At the r2SCAN level, MgHg4SeTe4 (I-4, No. 82) shows a cell volume per atom of 33.9 Å³/atom.
At the PBEsol level, Zn3MgS2Se2 (P3m1, No. 156) (pressure: 2 GPa) shows a cell volume per atom of 21.0 Å³/atom.
At the PBEsol level, Ni3Si (Pm-3m) (on the lattice of Ni3Ge) shows a ⟨v_F⟩ of 1.555 10⁵ m/s and a highest spin moment of any atom of 0.000 Bohr magnetons.
According to revTPSS, TaBiBa2O6 (C2/m, No. 12) (remark: doubtful: it includes the strain energy of another functional's geometry) has a heat of formation of -2.58 eV atom⁻¹.
According to PBE, greenockite (CdS) (biaxially strained by +1.6% in the (0001) plane) has a lowest zone-centre optic mode frequency (negative when imaginary) of 43.02 1/cm.
At the PBE level, MnPdSb (F-43m, No. 216) (using the NiMnSb cell parameters) (remark: without LO-TO splitting) shows an ω_max(Γ) of 249 1/cm.
According to PBEsol, ZrHfO4 (Cmmm, No. 65) (+1.6% uniaxial deformation along [001], cell otherwise fixed) has a computed E_g of 3.59 eV.
According to PBE, FeNi (R-3m, No. 166) has a DOS within ~0.2 eV of E_F of 0.909 states/eV per atom, a ⟨v_F⟩ of 3.423 10⁵ m/s, a spin polarisation near the Fermi level of -61.29 %, a highest spin moment of any atom of 2.556 Bohr magnetons and an energy relative to the C2/m phase of 34.56 meV per atom. In the lab, Fe0.5Ni0.5 (alloy, Fm-3m) shows an ordered moment of 2.6 μB (for Fe, neutron diffraction and magnetometry).
At the r2SCAN level, In4As3P (P-43m) (+2.4% biaxial strain in the (001) plane) (remark: doubtful: differences from other cells or methods may come from unequal k-meshes, smearings or other settings; without LO-TO splitting) shows an ω_max(Γ) of 289 1/cm.
At the PBE level, NbMo2N3 (Immm, No. 71) shows a cell volume per atom of 10.4 Å³/atom.
At the PBEsol level, Ti5Ge3 (P63/mcm, No. 193) (biaxially strained by -3% in the (11-20) plane) shows an ε_zz (z normal to the (11-20) plane) of 2.048 %.
According to PBE+U, FeRb3O3 (C2/m, No. 12) has a lattice parameter a of 7.494 Å, a b of 11.76 Å, a lattice parameter c of 6.942 Å and a conventional unit-cell parameter β of 103.3 deg.